DFT (r2SCAN) gives intermetallic AcNiSn (space group I4$_1$md, #109) a cell volume per atom of 26.3 A^3/atom.

r²SCAN+rVV10 predicts that LiHg$_2$GaSe$_4$ (lithium mercury gallium selenide) (space group I$\bar{4}$, #82) has an electron effective mass m* of 0.13 m₀.

DFT (PBEsol) predicts that PtMoS (platinum molybdenum sulfide) (space group P4/nmm, #129) has an electron-phonon-coupling-weighted log-average phonon energy of 20.0 meV and an electron–phonon coupling constant times mean square phonon energy of 191 meV².

the Bethe-Salpeter equation (on r²SCAN's bands) gives CsHS (space group P4/nmm) a lowest singlet exciton binding energy from the Bethe–Salpeter equation of 0.840 eV, an energy of the first bright exciton relative to the lowest singlet exciton of 660 meV and a singlet–triplet energy gap ΔE$_{ST}$ of 487.6 meV.

DFT (r2SCAN) predicts that intermetallic YPt (space group Pm$\bar{3}$m, #221) has a D$_{calc}$ of 11.17 g/cm3, an energy relative to competing phases of 77 meV per atom, an energy of cohesion of 6.18 eV per atom and a density of states at the Fermi level of 0.50 per eV per atom.

hybrid DFT (HSE06) gives Tl$_3$AlF$_6$ (thallium aluminum fluoride) (space group Fm$\bar{3}$m, #225) a formation energy of -2.58 eV per atom.

r²SCAN+rVV10 predicts that HfSnS3 (space group Cmc21) has a magnetization M of 0.00 Bohr magnetons per atom.

DFT (PBEsol) gives YScS3 (space group Cmcm) a magnetization M of 0.00 Bohr magnetons per atom.